First-principles data

formula; space group; system; functional; remark; formation energy [eV]
Ca-Pt-Zn-Ga compound Ca2Pt4Zn3Ga; P-4m2, No. 115; neutral point defect Ca_i, 30-atom cell, from the pure elements; r2SCAN+SOC; doubtful: it includes the strain energy of another functional's geometry; 2.19
Ag-Zn-Ga compound Ag5Zn2Ga4; P-1, No. 2; neutral point defect V_Ag (site 3 of 3), 33-atom cell, from the pure elements; r²SCAN; -; 0.51